DFT results

Within rev-vdW-DF2, the band of the Mo-H stretch of MoH bonded to two N and O (one mode per cell) at the reacting site after the step O-Mo(NMe2)3* → O-MoH(NMe2)2* + MeN=CH2 (earlier: Mo(NMe2)4 binds at O-H and loses NMe2 as HNMe2) on Q³ α-cristobalite SiO2(101) surface (4.9 SiOH nm⁻²) (cell area 1.6 nm²) (remark: not checked against measurements; the product may have lower forms) is found to have an infrared intensity (per cell, field normal to the surface) of 27 km/mol.